First-principles data

Compound  Space group  Method  Result
SnAg2Ca2  P4/mbm, tetragonal  DFT-r2SCAN  unscreened plasma energy of the conduction electrons 4.36 eV; lowest bare plasma energy over all polarisations 3.16 eV; lowest volume plasmon energy E_p 11.11 eV; −ε′/ε″ (633 nm) 0.43; solar absorptance α_s (opaque) 34 %; visible light transmittance of a 10 nm film 31 %
Sc2TlP  R-3m  DFT-r2SCAN  unscreened plasma energy of the conduction electrons 3.94 eV; lowest bare plasma energy over all polarisations 3.03 eV; lowest volume plasmon energy E_p 15.14 eV; solar absorptance α_s (opaque) 51 %; visible light transmittance of a 10 nm film 29 %; width of the hyperbolic region 0.00 eV
In6Au4K  P-6m2, hexagonal  DFT-r2SCAN  unscreened plasma energy of the conduction electrons 5.13 eV; lowest bare plasma energy over all polarisations 4.55 eV; lowest volume plasmon energy E_p 10.28 eV; −ε′/ε″ (633 nm) 1.0; solar absorptance α_s (opaque) 23 %; visible light transmittance of a 10 nm film 23 %
Sc2Ge5  Pmmn  DFT-r2SCAN  unscreened plasma energy of the conduction electrons 5.02 eV; lowest bare plasma energy over all polarisations 2.64 eV; lowest volume plasmon energy E_p 16.92 eV; −ε′/ε″ (633 nm) 0.35; solar absorptance α_s (opaque) 34 %; visible light transmittance of a 10 nm film 21 %
Al16Pt9Ca2  Immm, orthorhombic  DFT-r2SCAN  unscreened plasma energy of the conduction electrons 4.23 eV; lowest bare plasma energy over all polarisations 2.39 eV; lowest volume plasmon energy E_p 17.31 eV; −ε′/ε″ (633 nm) 0.56; solar absorptance α_s (opaque) 39 %; visible light transmittance of a 10 nm film 38 %
D023 Ag3Mg  -  DFT-r2SCAN  unscreened plasma energy of the conduction electrons 7.56 eV; lowest bare plasma energy over all polarisations 6.29 eV; lowest volume plasmon energy E_p 7.37 eV; −ε′/ε″ (633 nm) 8.2; solar absorptance α_s (opaque) 13 %; visible light transmittance of a 10 nm film 58 %
GaNiMg4  C2/c, monoclinic  DFT-r2SCAN  unscreened plasma energy of the conduction electrons 4.54 eV; lowest bare plasma energy over all polarisations 4.12 eV; lowest volume plasmon energy E_p 11.93 eV; −ε′/ε″ (633 nm) 0.69; solar absorptance α_s (opaque) 26 %; visible light transmittance of a 10 nm film 19 %
PtNi2Sc  P4/mmm, tetragonal  DFT-r2SCAN  unscreened plasma energy of the conduction electrons 4.10 eV; lowest bare plasma energy over all polarisations 3.98 eV; lowest volume plasmon energy E_p 11.62 eV; solar absorptance α_s (opaque) 41 %; visible light transmittance of a 10 nm film 12 %; width of the hyperbolic region 0.00 eV
Au2Ag7  P-31m, trigonal  DFT-r2SCAN  unscreened plasma energy of the conduction electrons 8.15 eV; lowest bare plasma energy over all polarisations 7.73 eV; −ε′/ε″ (633 nm) 9.3; solar absorptance α_s (opaque) 11 %; visible light transmittance of a 10 nm film 61 %; width of the hyperbolic region 0.00 eV
Zn3PdRh2  Cmmm, orthorhombic  DFT-r2SCAN  unscreened plasma energy of the conduction electrons 5.76 eV; lowest bare plasma energy over all polarisations 5.52 eV; lowest volume plasmon energy E_p 18.59 eV; −ε′/ε″ (633 nm) 0.12; solar absorptance α_s (opaque) 39 %; visible light transmittance of a 10 nm film 27 %
KTl2Sb  Cmcm  r2SCAN+rVV10  unscreened plasma energy of the conduction electrons 1.93 eV; lowest bare plasma energy over all polarisations 1.87 eV; lowest volume plasmon energy E_p 10.45 eV; solar absorptance α_s (opaque) 53 %; visible light transmittance of a 10 nm film 20 %; width of the hyperbolic region 0.00 eV
CuPtPdMg  Pmmm, orthorhombic  DFT-r2SCAN  unscreened plasma energy of the conduction electrons 6.45 eV; lowest bare plasma energy over all polarisations 6.12 eV; −ε′/ε″ (633 nm) 0.09; solar absorptance α_s (opaque) 36 %; visible light transmittance of a 10 nm film 21 %; width of the hyperbolic region 0.00 eV
Sc2PtGa8  P4/mmm  DFT-r2SCAN  unscreened plasma energy of the conduction electrons 5.42 eV; lowest bare plasma energy over all polarisations 3.81 eV; lowest volume plasmon energy E_p 14.64 eV; −ε′/ε″ (633 nm) 0.16; solar absorptance α_s (opaque) 34 %; visible light transmittance of a 10 nm film 16 %
AgY2O2  I4/mmm, tetragonal  DFT-r2SCAN  unscreened plasma energy of the conduction electrons 3.96 eV; lowest bare plasma energy over all polarisations 0.66 eV; lowest volume plasmon energy E_p 13.06 eV; solar absorptance α_s (opaque) 54 %; visible light transmittance of a 10 nm film 74 %; width of the hyperbolic region 1.59 eV
AlInNi2La2  Cm, monoclinic  DFT-r2SCAN  unscreened plasma energy of the conduction electrons 2.94 eV; lowest bare plasma energy over all polarisations 2.60 eV; lowest volume plasmon energy E_p 12.25 eV; solar absorptance α_s (opaque) 45 %; visible light transmittance of a 10 nm film 24 %; width of the hyperbolic region 0.00 eV
CoPdSb4  P2/m  DFT-r2SCAN  unscreened plasma energy of the conduction electrons 3.68 eV; lowest bare plasma energy over all polarisations 2.61 eV; lowest volume plasmon energy E_p 17.18 eV; solar absorptance α_s (opaque) 43 %; visible light transmittance of a 10 nm film 15 %; width of the hyperbolic region 0.00 eV
In3MgBa  I4mm, tetragonal  DFT-r2SCAN  unscreened plasma energy of the conduction electrons 4.13 eV; lowest bare plasma energy over all polarisations 2.71 eV; lowest volume plasmon energy E_p 10.44 eV; −ε′/ε″ (633 nm) 0.16; solar absorptance α_s (opaque) 38 %; visible light transmittance of a 10 nm film 19 %
RhNiZrMg  F-43m, cubic  DFT-r2SCAN  unscreened plasma energy of the conduction electrons 5.16 eV; lowest volume plasmon energy E_p 13.86 eV; solar absorptance α_s (opaque) 43 %; visible light transmittance of a 10 nm film 32 %; mean imaginary dielectric constant ε₂ due to interband transitions at wavelengths of 800 to 2500 nm 25
AlCu3  Immm, orthorhombic  DFT-r2SCAN  unscreened plasma energy of the conduction electrons 8.62 eV; lowest bare plasma energy over all polarisations 8.16 eV; lowest volume plasmon energy E_p 17.91 eV; −ε′/ε″ (633 nm) 3.8; solar absorptance α_s (opaque) 22 %; visible light transmittance of a 10 nm film 53 %
Zr4Y3  P63/m, hexagonal  DFT-r2SCAN  unscreened plasma energy of the conduction electrons 2.04 eV; lowest volume plasmon energy E_p 8.84 eV; −ε′/ε″ (633 nm) 0.03; solar absorptance α_s (opaque) 40 %; visible light transmittance of a 10 nm film 19 %; width of the hyperbolic region 0.00 eV
AuCuTi4  P4/mmm, tetragonal  DFT-r2SCAN  unscreened plasma energy of the conduction electrons 3.10 eV; lowest bare plasma energy over all polarisations 2.34 eV; lowest volume plasmon energy E_p 13.92 eV; −ε′/ε″ (633 nm) 0.05; solar absorptance α_s (opaque) 40 %; visible light transmittance of a 10 nm film 16 %
Pt2RhSi  C2/m  DFT-r2SCAN  unscreened plasma energy of the conduction electrons 3.43 eV; lowest bare plasma energy over all polarisations 3.06 eV; lowest volume plasmon energy E_p 18.50 eV; solar absorptance α_s (opaque) 41 %; visible light transmittance of a 10 nm film 16 %; width of the hyperbolic region 0.00 eV
MgNi2P  Pnma  DFT-r2SCAN  unscreened plasma energy of the conduction electrons 2.57 eV; lowest bare plasma energy over all polarisations 1.82 eV; solar absorptance α_s (opaque) 47 %; visible light transmittance of a 10 nm film 29 %; mean imaginary dielectric constant ε₂ due to interband transitions at wavelengths of 800 to 2500 nm 29
Cu2Sc2Y  Cmcm, orthorhombic  DFT-r2SCAN  unscreened plasma energy of the conduction electrons 3.59 eV; lowest bare plasma energy over all polarisations 2.62 eV; lowest volume plasmon energy E_p 12.66 eV; −ε′/ε″ (633 nm) 0.24; solar absorptance α_s (opaque) 42 %; visible light transmittance of a 10 nm film 40 %